Calculations on rhombohedral CdI<sub>2</sub> (cadmium diiodide) (space group R-3m, rhombohedral) with LDA (VWN) yield a computed band gap of 1.78 eV. As measured, CdI2 (phase not stated) has a band gap of 3.48 eV.

Calculations on PtNi3GeSi (space group P3m1) with vdW-DF2 yield a computed band gap of 0.00 eV.

With GLLB-SC, we obtain for h-BN (space group P63/mmc) (-1.5% biaxial strain in the (0001) plane, other dimensions held) a computed band gap of 6.51 eV. Measurements on unstrained BN (hexagonal (h-BN), P63/mmc) find a band gap of 5.8 eV (reflection).

With DFT-PBEsol, we obtain for orthorhombic NiAl (nickel monoaluminide) (space group Pnma, orthorhombic) a computed band gap of 0.00 eV. In experiments on NiAl (CsCl structure, Pm-3m), the band gap is 0 eV (metallic, no gap).

With HSE06+D3(BJ), we obtain for tetragonal Mg<sub>2</sub>CdAsCl<sub>3</sub> (space group P4/mmm, tetragonal) a computed band gap of 0.89 eV.

Calculations on cubic Pb<sub>2</sub>ZrSnO<sub>6</sub> (space group Fm-3m, cubic) (at a pressure of 7.5 GPa) with DFT-PBE yield a computed band gap of 2.61 eV.

With GW (G₀W₀@PBE), we obtain for tetragonal ordered Sr<sub>0.5</sub>Ca<sub>0.5</sub>O (space group P4/mmm, tetragonal) a computed band gap of 5.35 eV.

Calculations on orthorhombic BaSrPb<sub>2</sub>O<sub>6</sub> (space group Imm2, orthorhombic) with DFT-PBE yield a computed band gap of 0.39 eV.

With DFT-PBEsol, we obtain for YInGeSiO7 (space group P1) (+1% biaxial strain in the (001) plane) a computed band gap of 2.91 eV.

With DFT-PBE, we obtain for CsPbBr3 (space group Amm2) a computed band gap of 1.60 eV.

With HSE06@PBE, we obtain for tetragonal ordered CdSe<sub>0.5</sub>Te<sub>0.5</sub> (space group P-4m2, tetragonal) a computed band gap of 1.20 eV.

Calculations on orthorhombic MnZn<sub>3</sub>SeTe<sub>3</sub> (space group Amm2, orthorhombic) (at a pressure of 4 GPa) with vdW-DF-cx yield a computed band gap of 0.48 eV.

With DFT-PBEsol, we obtain for monoclinic GeSi<sub>2</sub> (space group C2/m, monoclinic) ((001) in-plane biaxial strain of -3%) (remark: doubtful: the gap is so narrow that the bands may be crossed or inverted) a computed band gap of 0.02 eV.

Calculations on rhombohedral Ba<sub>4</sub>HfO<sub>6</sub> (space group R-3c, rhombohedral) with PBE0@PBE yield a computed band gap of 5.37 eV.

With DFT-PBEsol, we obtain for YGaSb2 (space group C2221) a computed band gap of 0.00 eV.

With DFT (LDA), we obtain for trigonal ordered SnS<sub>0.6</sub>Se<sub>1.4</sub> (space group P3m1, trigonal) a computed band gap of 0.39 eV.